Calculated properties

At the DFT-r2SCAN level, InAu6Sr12 (Im-3, no. 204) shows a Fermi-level DOS including spin-orbit effects of 0.74 per eV per atom.

At the r²SCAN+rVV10 level, TmSb (Fm-3m, no. 225) shows an unscreened intraband plasma energy of 2.43 eV, a lowest plasmon frequency of 15.67 eV, a solar-weighted absorptance of an optically thick sample of 60 %, a luminous transmittance of a 10 nm thick film of 35 % and an avg. Im ε_inter for λ from 800 to 2500 nm of 7.8.

At the r²SCAN+rVV10 level, C24H18Cu2I2N4O3 (C2) shows an I NQCC (absolute value) of 437 MHz and a highest-frequency I NQR line of 122 MHz.

At the r²SCAN+U+rVV10 level, Ta2CrF12 (P-1, no. 2) shows a chromium site moment of 3.15 μ_B.